Compound & Symmetry & Case & Method & Remark & Result \\
\hline
formation of the GeH₃⁻ fragment ion from gas-phase GeH(GeH₃)⁻ by neutral loss of GeH & - & - & ωB97M-V//ωB97X-D3(BJ) & not checked against measurements & dissociation energy at 0 K 2.19 eV \\
NbAl3 & I4/mmm & O migration by the interstitial mechanism, at the highest saddle for diffusion within the (001) plane, O next to 3 Al & r2SCAN meta-GGA & - & shortest O-Al distance 1.76 Å; distance of O from the nearest ideal Al site 1.44 Å; length of O's hop 1.55 Å \\